formula & symmetry & case & functional & remark & surface energy [J/m2] \\
\hline
Al$_{3}$CuNiGe(01$\bar{1}$5) surface & No. 160 & nonmagnetic calculation & r2SCAN meta-GGA & - & 1.41 \\
In$_{2}$TlI$_{3}$(01$\bar{1}$4) surface & No. 164 & - & r2SCAN+rVV10 & - & 0.24 \\
V2O5 & P6/mmm & (10-11) surface & r2SCAN meta-GGA & perhaps lowered by a distortion & 0.06 \\
In$_{3}$Au$_{2}$(01$\bar{1}$3) surface & No. 164 & - & r2SCAN meta-GGA & - & 0.49 \\
CaGe$_{3}$Te$_{4}$(21$\bar{3}$1) surface & No. 160 & - & r2SCAN+rVV10 & - & 0.43 \\
aluminum arsenide(100) surface & No. 55 & - & r2SCAN+rVV10 & - & 0.78 \\
CsSbP$_{2}$S$_{6}$(10$\bar{1}$2) surface & No. 143 & - & r2SCAN+rVV10 & perhaps lowered by a distortion & 0.32 \\
HfSnS3 & P21/c & (110) surface & r2SCAN meta-GGA & - & 0.25 \\